Calculations on the (001) surface of Cd3GaS4Cl in I-4 with band alignment in G0W0 (on r2SCAN's bands) yield an E_vac − E_VBM (G0W0, lowest-energy surface) of 9.43 eV and an EA (G0W0) of 6.60 eV.
Calculations on a (010) slab of NaGeSiN3 in Cc with band alignment in G0W0 (on r2SCAN's bands) yield an E_vac − E_VBM (G0W0, lowest-energy surface) of 5.66 eV and an E_vac − E_CBM (G0W0, most stable face) of 1.78 eV.
With band alignment in G0W0 (on r2SCAN's bands), we obtain for a (001) slab of Ge3Se5F2 in P-1 an E_vac − E_VBM (G0W0, lowest-energy surface) of 8.43 eV and an EA (G0W0) of 5.56 eV.
With band alignment in G0W0 (on r2SCAN's bands), we obtain for a (001) slab of CsLiO in P4/nmm an E_vac − E_VBM (G0W0, lowest-energy surface) of 2.55 eV and an EA (G0W0) of -1.30 eV.
With band alignment in G0W0 (on r2SCAN's bands), we obtain for the (110) surface of Be(HCO3)2 in P4122 an E_vac − E_VBM (G0W0, lowest-energy surface) of 9.66 eV and an E_vac − E_CBM (G0W0, most stable face) of -0.66 eV.
Calculations on the (001) surface of HgGaS2Cl in I-4 with band alignment in G0W0 (on r2SCAN's bands) yield an E_vac − E_VBM (G0W0, lowest-energy surface) of 9.04 eV and an EA (G0W0) of 6.21 eV.
Calculations on a (011) slab of Li6Ba8Mg2NF23 in Imm2 with G0W0@r2SCAN, with the vacuum from r2SCAN (remark: from the mean of two faces 0.5 eV apart) yield an E_vac − E_VBM (G0W0, lowest-energy surface) of 3.82 eV and an EA (G0W0) of -0.93 eV.
Calculations on a (001) slab of Ra2PO2N2H in P2_12_12_1 with band alignment in G0W0 (on r2SCAN's bands) (remark: about 1.1 eV more on a face of like energy) yield an E_vac − E_VBM (G0W0, lowest-energy surface) of 4.03 eV and an EA (G0W0) of -1.05 eV.
With band alignment in G0W0 (on r2SCAN's bands), we obtain for a (010) slab of Mg3WN4 in Pmn2_1 an E_vac − E_VBM (G0W0, lowest-energy surface) of 6.16 eV and an EA (G0W0) of 0.85 eV.
With band alignment in G0W0 (on r2SCAN's bands), we obtain for a (001) slab of Na2(BH4)Cl in P4/nbm an E_vac − E_VBM (G0W0, lowest-energy surface) of 9.19 eV and an E_vac − E_CBM (G0W0, most stable face) of -0.22 eV.
With band alignment in G0W0 (on r2SCAN's bands), we obtain for a (100) slab of forsterite (dimagnesium silicate) an E_vac − E_VBM (G0W0, lowest-energy surface) of 7.79 eV and an E_vac − E_CBM (G0W0, most stable face) of -0.72 eV.
With band alignment in G0W0 (on r2SCAN's bands), we obtain for a (11-20) slab of 6H-carborundum in P6_3mc an E_vac − E_VBM (G0W0, lowest-energy surface) of 7.04 eV and an EA (G0W0) of 3.78 eV. Experimentally, SiC (6H, P63mc) has an electron affinity of 3.3 eV. Experimentally, SiC (phase not stated) has an ionisation energy of 6.5 eV (approximate value).
Calculations on a (110) slab of beta-sodium tetrahydridoborate in P4_2/nmc with band alignment in G0W0 (on r2SCAN's bands) yield an E_vac − E_VBM (G0W0, lowest-energy surface) of 9.37 eV and an E_vac − E_CBM (G0W0, most stable face) of -0.37 eV.
With band alignment in G0W0 (on r2SCAN's bands), we obtain for a (211) slab of yttrium zirconate pyrochlore (remark: a learned potential puts a cut that couldn't be used 0.28 J/m² lower) an E_vac − E_VBM (G0W0, lowest-energy surface) of 6.33 eV and an EA (G0W0) of 1.41 eV.
With band alignment in G0W0 (on r2SCAN's bands), we obtain for a (0001) slab of In2SeS2 in P-3m1 (remark: about 1.7 eV more on a face of like energy) an E_vac − E_VBM (G0W0, lowest-energy surface) of 6.32 eV and an EA (G0W0) of 4.36 eV.
Calculations on a (0001) slab of La3BiO6 in R-3 with band alignment in G0W0 (on r2SCAN's bands) yield an E_vac − E_VBM (G0W0, lowest-energy surface) of 4.55 eV and an EA (G0W0) of 0.11 eV.
With band alignment in G0W0 (on r2SCAN's bands), we obtain for a (10-1) slab of Ba2NdAlO5 in P2_1 (remark: 4f levels left out) an E_vac − E_VBM (G0W0, lowest-energy surface) of 6.81 eV and an EA (G0W0) of 0.80 eV.
With band alignment in G0W0 (on r2SCAN's bands), we obtain for a (0001) slab of Ca2(CN2)F2 in P-3m1 an E_vac − E_VBM (G0W0, lowest-energy surface) of 7.42 eV and an E_vac − E_CBM (G0W0, most stable face) of 0.62 eV.
With band alignment in G0W0 (on r2SCAN's bands), we obtain for the (010) surface of Cs3K3Ba4Ta2O12 in F222 an E_vac − E_VBM (G0W0, lowest-energy surface) of 4.64 eV and an EA (G0W0) of -0.20 eV.
With band alignment in G0W0 (on r2SCAN's bands), we obtain for the (10-11) surface of Sm3AlO6 in R-3 (remark: 4f levels left out) an E_vac − E_VBM (G0W0, lowest-energy surface) of 6.25 eV and an E_vac − E_CBM (G0W0, most stable face) of -0.27 eV.
Calculations on a (01-12) slab of Ba2SrTeO6 in R-3 with band alignment in G0W0 (on r2SCAN's bands) (remark: from the mean of two faces 0.7 eV apart; about 1.3 eV less on a face of like energy) yield an E_vac − E_VBM (G0W0, lowest-energy surface) of 6.26 eV and an E_vac − E_CBM (G0W0, most stable face) of 0.06 eV.
With band alignment in G0W0 (on r2SCAN's bands), we obtain for a (001) slab of Y3O3(OH)Se in C2 an E_vac − E_VBM (G0W0, lowest-energy surface) of 3.42 eV and an EA (G0W0) of -0.53 eV.
With band alignment in G0W0 (on r2SCAN's bands), we obtain for a (11-20) slab of samarium triformate (Sm(HCO2)3) in R3m (remark: 4f levels left out) an E_vac − E_VBM (G0W0, lowest-energy surface) of 8.76 eV and an E_vac − E_CBM (G0W0, most stable face) of 1.06 eV.
With band alignment in G0W0 (on r2SCAN's bands), we obtain for a (110) slab of PbTiSnO6 in P4_2nm an E_vac − E_VBM (G0W0, lowest-energy surface) of 8.62 eV and an EA (G0W0) of 5.49 eV.